DFT results

[r2SCAN] O vacancy with added S near the amorphous SiO2/amorphous InGaZnO4 interface (model 2), d_int = 6.6 Å (in a-InGaZnO4, from interface #1) (remark: one site in one model; the glass itself may hold the carrier; the same calculation in HSE06 missed its lab check): transition level above valence band of amorphous InGaZnO4 (+2/0) = 0.56 eV
[HISS] an O vacancy with added NH near the interface of amorphous Al2O3 on amorphous InGaZnO4, 5.1 Å into the amorphous Al2O3 from interface 1 (remark: one site in one model; the same calculation in HSE06 missed its lab check): transition level above valence band of amorphous InGaZnO4 (+2/0) = 1.63 eV